{"formula": "YRh2/GaSb(110) metal-semiconductor junction", "xc": "r2SCAN with HSE06 band edges", "remark": "this method failed its lab check", "ΦBn [eV]": 0.24, "ΦBp [eV]": 0.30}
{"formula": "interface between a-Dy0.8Si0.2O1.6 and GaN", "xc": "r2SCAN with hybrid band edges", "remark": "a learned potential made the glass; 4f levels left out", "hole injection barrier [eV]": 0.889}
{"formula": "Fe(110) on Ta3N5(011) (pseudobrookite structure)", "xc": "r2SCAN+rVV10", "metal–substrate distance [Å]": 0.45}
{"formula": "K(110) [Im-3m]/MoS2(0001) [R3m] interface", "xc": "r2SCAN+rVV10 with HSE06 band edges", "remark": "this method failed a lab check: a barrier's change between two metals on one substrate", "ΦBn [eV]": 0.37, "ΦBp [eV]": 1.04}
{"formula": "film of CdTe(110) [F-43m] on HgCdTe2(100) [P-4m2] [zincblende (110)], coincidence cell 4", "xc": "r2SCAN+rVV10", "remark": "this method missed its lab check", "Ev(CdTe) - Ev(HgCdTe2) [eV]": -0.27, "Ec(CdTe) - Ec(HgCdTe2) [eV]": 0.61}
{"formula": "V3Si/Si(110) metal-semiconductor junction, with interfacial C", "xc": "r²SCAN", "interface energy per unit area [J/m^2]": 0.78}
{"formula": "GaSb/GaAsSb (Sb content 68.75%) interface (substrate: GaSb(001))", "xc": "HSE06 + spin-orbit coupling", "Ec(GaAs0.3125Sb0.6875) - Ec(GaSb) [eV]": -0.321, "Ev(GaSb) - Ev(GaAs0.3125Sb0.6875) [eV]": 0.033, "calculated bandgap of GaSb [eV]": 0.589, "calculated bandgap of GaAs0.3125Sb0.6875 [eV]": 0.300}
{"formula": "film of Cu2SnTe3(010) [Imm2] on PrSF(001) [P4/nmm]", "xc": "r2SCAN+rVV10", "remark": "this method failed a lab check: work of separation", "work of separation per unit area [J/m^2]": 0.26}
{"formula": "interface between a-AlO1.29N0.14 and GaSb", "xc": "r2SCAN with hybrid band edges", "remark": "a learned potential made the glass; this method failed its lab check", "electron injection barrier [eV]": 2.209, "hole injection barrier [eV]": 3.754}
{"formula": "Ni3B/diamond(100) metal-semiconductor junction", "xc": "r²SCAN", "interface energy per unit area [J/m^2]": 4.15}
{"formula": "Pd(001)–TiO2-terminated SrTiO3(001) interface", "xc": "r2SCAN+rVV10", "metal–substrate distance [Å]": 2.15}
{"formula": "CoSi2 on GaN(000-1)", "xc": "r²SCAN", "interface energy per unit area [J/m^2]": 1.85}
{"formula": "film of AgInSe2(110) [I-42d] on CuGaTe2(110) [I-42d]", "xc": "r2SCAN+rVV10 with dielectric-dependent hybrid r2SCAN band edges", "remark": "not checked against measurements", "Ev(AgInSe2) - Ev(CuGaTe2) [eV]": -0.86, "Ec(AgInSe2) - Ec(CuGaTe2) [eV]": -0.95}
{"formula": "β-AlGaO3/β-(Al0.375Ga0.625)2O3 interface (substrate: β-(Al0.375Ga0.625)2O3(010))", "xc": "a dielectric-dependent hybrid + spin-orbit coupling", "Ec(β-(Al0.375Ga0.625)2O3) - Ec(β-AlGaO3) [eV]": -0.334, "calculated bandgap of β-AlGaO3 [eV]": 6.336, "calculated bandgap of β-(Al0.375Ga0.625)2O3 [eV]": 5.973}
{"formula": "film of Bi2TeO6(010) [Cmce] on ZnS(100) [F-43m]", "xc": "r2SCAN+rVV10", "work of separation per unit area [J/m^2]": 1.64, "shortest nearest-neighbour distance across the interface [Å]": 2.00, "interface dipole potential step ΔV [eV]": -1.64}
{"formula": "Fm-3m TiN(100) on Pa-3 PdSb2(100)", "xc": "r2SCAN+rVV10", "work of separation per unit area [J/m^2]": 1.07, "shortest nearest-neighbour distance across the interface [Å]": 2.84, "work function difference (TiN minus PdSb2) [eV]": -1.82}
{"formula": "film of Li2PdO2(011) [Immm] on MgMoN2(0001) [P63/mmc]", "xc": "r2SCAN+rVV10", "work of separation per unit area [J/m^2]": 2.66, "shortest nearest-neighbour distance across the interface [Å]": 1.90, "interface dipole potential step ΔV [eV]": -0.96}
{"formula": "Al0.5625Ga0.4375As0.125Sb0.875/In0.625Al0.375As0.625Sb0.375 interface (substrate: InAs(001))", "xc": "HSE06 + spin-orbit coupling", "Ec(In0.625Al0.375As0.625Sb0.375) - Ec(Al0.5625Ga0.4375As0.125Sb0.875) [eV]": -0.698, "Ev(Al0.5625Ga0.4375As0.125Sb0.875) - Ev(In0.625Al0.375As0.625Sb0.375) [eV]": 0.198, "calculated bandgap of Al0.5625Ga0.4375As0.125Sb0.875 [eV]": 1.287, "calculated bandgap of In0.625Al0.375As0.625Sb0.375 [eV]": 0.787}
{"formula": "film of InGaAs2(100) [P-4m2] [zincblende (110)] on HfSe2(0001) [P-3m1]", "xc": "r2SCAN+rVV10", "work of separation per unit area [J/m^2]": 0.24, "shortest nearest-neighbour distance across the interface [Å]": 3.27, "interface dipole potential step ΔV [eV]": -0.26}
{"formula": "film of SiC2N4(111) [Pn-3m] on AlF3(0001) [R-3c]", "xc": "r2SCAN+rVV10", "work of separation per unit area [J/m^2]": 1.10, "shortest nearest-neighbour distance across the interface [Å]": 1.70, "interface dipole potential step ΔV [eV]": -1.70}
{"formula": "Pd(001) contact on GaN(0001) with N replaced by Te at the interface", "case": "1.42×10¹⁴ atoms/cm²", "xc": "HSE06", "remark": "the reference site may not be converged; an idealized interface; the same calculation in r2SCAN failed its lab check on Si and Ge", "segregation energy from bulk GaN [eV]": -3.64}
{"formula": "interface between a-Hf0.6Sc0.4O1.8 and Ge", "xc": "dielectric-dependent PBE0", "remark": "a learned potential made the glass; this method failed its lab check", "calculated insulator band gap [eV]": 6.074}
{"formula": "BaTiO3/PbTi0.5Ge0.5O3 interface (substrate: BaTiO3(001))", "xc": "a dielectric-dependent hybrid + spin-orbit coupling", "Ev(BaTiO3) - Ev(PbTi0.5Ge0.5O3) [eV]": -0.973, "calculated bandgap of BaTiO3 [eV]": 3.187, "calculated bandgap of PbTi0.5Ge0.5O3 [eV]": 3.041}
{"formula": "Zr(0001)–Li2O(111) interface", "xc": "r2SCAN+rVV10", "remark": "this method failed a lab check: a work of adhesion's change between two substrates", "interface separation energy [J/m^2]": 0.81, "adhesion energy Wad (capped at twice the metal's surface energy) [J/m^2]": 0.81, "Young contact angle θY [°]": 126}